{"compound": "C2BiO3", "space_group": "C2/m", "system": "-0.8% equibiaxial strain in (100)", "method": "rVV10", "strain energy [meV atom⁻¹]": 0.749, "average in-plane normal stress (+ tensile, − compressive) [GPa]": -1.063}
{"compound": "1T-hafnium disulphide", "space_group": "P-3m1", "system": "biaxially strained by +1.5% in the (0001) plane, cell otherwise fixed", "method": "DFT-LDA", "strain energy [meV atom⁻¹]": 4.614, "average in-plane normal stress (+ tensile, − compressive) [GPa]": 2.537}
{"compound": "YTlSSe", "space_group": "P-6m2", "system": "uniaxial strain ε = -1.2% along [0001]", "method": "WC", "strain energy [meV atom⁻¹]": 0.836, "stress along the uniaxial loading direction (positive for tension) [GPa]": -0.819}
{"compound": "Hg2SnSiAs4", "space_group": "I-4", "system": "+2% equibiaxial strain in (001)", "method": "DFT (PBEsol)", "strain energy [meV atom⁻¹]": 4.468, "average in-plane normal stress (+ tensile, − compressive) [GPa]": 1.349}
{"compound": "CsCl-type CoGa", "system": "[001]–[110] shear strain: +2.25%", "method": "SevenNet-l3i5 (machine-learned potential)", "strain energy [meV atom⁻¹]": 1.548, "shear stress τ [GPa]": 1.848}
{"compound": "As2Se3", "space_group": "P-3m1", "system": "+0.8% biaxial strain in the (0001) plane", "method": "rVV10", "strain energy [meV atom⁻¹]": 1.048, "average in-plane normal stress (+ tensile, − compressive) [GPa]": 0.843}
{"compound": "SrNbNO2", "space_group": "I4cm", "system": "uniaxial strain ε = -0.5% along [110]", "method": "r²SCAN+rVV10", "strain energy [meV atom⁻¹]": 0.266, "stress along the uniaxial loading direction (positive for tension) [GPa]": -1.284}
{"compound": "InB4NAs4", "space_group": "R3m", "system": "-1.2% equibiaxial strain in (10-10)", "method": "vdW-DF2", "strain energy [meV atom⁻¹]": 3.789, "average in-plane normal stress (+ tensile, − compressive) [GPa]": -3.300}
{"compound": "Mg2HfO4", "space_group": "C2/m", "system": "-2.25% biaxial strain in the (100) plane", "method": "DFT (PBEsol)", "strain energy [meV atom⁻¹]": 10.37, "average in-plane normal stress (+ tensile, − compressive) [GPa]": -5.808}
{"compound": "AgCuCdSiSe4", "space_group": "I-4", "system": "uniaxial ε_[110] = +3.6%, ε⊥ = 0", "method": "r²SCAN+D3(BJ)", "strain energy [meV atom⁻¹]": 8.982, "stress along the uniaxial loading direction (positive for tension) [GPa]": 3.325}
{"compound": "Ag2TeI4", "space_group": "I4/m", "system": "biaxially strained by +1.6% in the (100) plane, cell otherwise fixed", "method": "r²SCAN+D3(BJ)-ATM", "strain energy [meV atom⁻¹]": 2.045, "average in-plane normal stress (+ tensile, − compressive) [GPa]": 0.545}
{"compound": "AlBAsSb", "space_group": "Pmm2", "system": "uniaxial ε_[001] = +4.5%, ε⊥ = 0", "method": "PET-OMat-S (machine-learned potential)", "strain energy [meV atom⁻¹]": 17.18, "stress along the uniaxial loading direction (positive for tension) [GPa]": 5.575}
{"compound": "BiSeO", "space_group": "I4/mmm", "system": "+2% uniaxial strain along [001]", "method": "DFT (PBEsol)", "strain energy [meV atom⁻¹]": 2.241, "stress along the uniaxial loading direction (positive for tension) [GPa]": 1.887}
{"compound": "Sn3SiGe4", "space_group": "Cm", "system": "uniaxial strain ε = -3% along [001]", "method": "PET-OMat-S (machine-learned potential)", "strain energy [meV atom⁻¹]": 5.509, "stress along the uniaxial loading direction (positive for tension) [GPa]": -2.038}
{"compound": "hexagonal delafossite ScCuO2", "system": "uniaxial strain ε = -2% along [1-100]", "method": "DFT (PBEsol)", "strain energy [meV atom⁻¹]": 2.841, "stress along the uniaxial loading direction (positive for tension) [GPa]": -3.626}
{"compound": "double perovskite NaLa2TaO6", "system": "-2.4% equibiaxial strain in (010)", "method": "DFT (r2SCAN)", "strain energy [meV atom⁻¹]": 9.347, "average in-plane normal stress (+ tensile, − compressive) [GPa]": -4.647}
{"compound": "6H-silicon carbide", "space_group": "P63mc", "system": "biaxially strained by +2.4% in the (0001) plane, cell otherwise fixed", "method": "MEAM (force field)", "strain energy [meV atom⁻¹]": 21.59, "average in-plane normal stress (+ tensile, − compressive) [GPa]": 13.29}
{"compound": "Cd3HgS2Te2", "space_group": "P3m1", "system": "uniaxial strain ε = +1% along [0001]", "method": "Stillinger-Weber (force field)", "strain energy [meV atom⁻¹]": 0.653, "stress along the uniaxial loading direction (positive for tension) [GPa]": 0.732}
{"compound": "Pb2AlNbO6", "space_group": "Fm-3m", "system": "[001]–[110] shear strain: +1.2%", "method": "SevenNet-l3i5 (machine-learned potential)", "strain energy [meV atom⁻¹]": 0.507, "shear stress τ [GPa]": 1.081}
{"compound": "HfZr2SiC4", "space_group": "P3m1", "system": "-0.75% equibiaxial strain in (11-20)", "method": "DFT (PBEsol)", "strain energy [meV atom⁻¹]": 1.287, "average in-plane normal stress (+ tensile, − compressive) [GPa]": -1.873}
{"compound": "AlGaN2", "space_group": "R3m", "system": "+0.8% equibiaxial strain in (0001)", "method": "DFT-LDA", "strain energy [meV atom⁻¹]": 1.848, "average in-plane normal stress (+ tensile, − compressive) [GPa]": 3.826}
{"compound": "Cd4SSe2Te", "space_group": "R3m", "system": "+2% biaxial strain in the (10-10) plane", "method": "MACE-MPA-0 (machine-learned potential)", "strain energy [meV atom⁻¹]": 4.485, "average in-plane normal stress (+ tensile, − compressive) [GPa]": 1.168}
{"compound": "strontium hafnate (SrHfO3)", "space_group": "Cmcm", "system": "+3% equibiaxial strain in (001)", "method": "DFT (PBEsol)", "strain energy [meV atom⁻¹]": 20.85, "average in-plane normal stress (+ tensile, − compressive) [GPa]": 8.011}
{"compound": "rock-salt CdS", "space_group": "Fm-3m", "system": "+2% biaxial strain in the (111) plane", "method": "DFT (r2SCAN)", "strain energy [meV atom⁻¹]": 6.220, "average in-plane normal stress (+ tensile, − compressive) [GPa]": 2.626}